FeCo3Ni4 (Immm), biaxially strained by +0.8% in the (100) plane
functional: PBEsol
total magnetic moment per atom: 1.24 μB per atom

Mn2CuCd (F-43m)
functional: MVS
total magnetic moment per atom: 0.02 μB per atom

MnNF (Pmn21), 2 GPa
functional: r2SCAN
total magnetic moment per atom: 0.00 μB per atom

RuAgF6 (P-31c), 5 GPa
functional: HSE06
total magnetic moment per atom: 0.38 μB per atom

MnIr2Zn (R-3m)
functional: r2SCAN
total magnetic moment per atom: 0.00 μB per atom

Ag2CuF4 (Cmce), biaxially strained by -0.5% in the (001) plane
functional: PBEsol
total magnetic moment per atom: 0.14 μB per atom

CrMoFe2As4 (Pm)
functional: PBEsol
total magnetic moment per atom: 0.51 μB per atom

CrPtAl (P63/mmc)
functional: PBEsol
remark: not the ground state
total magnetic moment per atom: 1.03 μB per atom